PET-OMat-S (machine-learned potential) run on TiSiC2 [R3m], neutral Ti interstitial, 28-atom cell, from the pure elements finished: E_form = 1.2 eV
DFT (PBE) run on trigonal EuSnN2 (11-20) [P3m1], thickness t = 3.8 Å finished: γ_surf = 0.6 J m-2
LAK run on Al4AsP2Sb [Cm] (remark: doubtful) finished: average electron effective mass = 0.37 m0
DFT-LDA run on orthorhombic ZrO2 [Ccce], zirconium-site yttrium, (110)-oriented, in-plane biaxial strain of +2%, 1 of 8 sites doped (remark: doubtful: it includes the strain energy of another functional's geometry) finished: substitutional energy = 2.0 eV
SevenNet-l3i5 (machine-learned potential) run on rhombohedral Cd5S2SeTe2 (11-20) [R3m], thickness t = 8.7 Å finished: γ_surf = 0.2 J m-2
DFT (r2SCAN) run on CaF2 [Fm-3m], O substituting for F, 1 in 16 finished: a-axis lattice constant = 5.462 Å, average bond length at the dopant site (4 nearest neighbors) = 2.382 Å, lattice volume change on a per-atom basis = 0.633 %
PBE+SOC run on monoclinic Ti4Si3Ge [P2/m], titanium-site tantalum (site 1 of 2), 25% Ta doping finished: DOS near EF (about ±0.4 eV) = 0.584 states/eV per atom
DFT (PBEsol) run on cubic AgCdSb [F-43m] finished: atomic volume = 23 A^3/atom
MACE-MPA-0 (machine-learned potential) run on cubic Li2AgAl (110) [F-43m], thickness t = 4.4 Å finished: γ_surf = 0.8 J m-2
DFT (r2SCAN) run on Hf3ZrSeS7, 2D sheet finished: mean distance to the closest neighbouring atom = 2.550 Å, thickness between the outermost atoms = 3.089 Å, a-axis lattice constant = 3.668 Å, cell length b = 12.70 Å, mean interatomic distance between sulfur and its 3 nearest neighbouring atoms = 2.549 Å, mean interatomic distance between selenium and its 3 nearest neighbouring atoms = 2.672 Å
PW91 run on rhombohedral MgZnSe2 [R-3m], zinc-site gallium, 1 in every 7 substituted finished: calculated ε(lowest unoccupied) − ε(highest occupied) = 0.000 eV
HSE06@PBE run on trigonal Cd2SeTe (11-20) [P3m1], thickness t = 8.9 Å finished: calculated band gap = 2.2 eV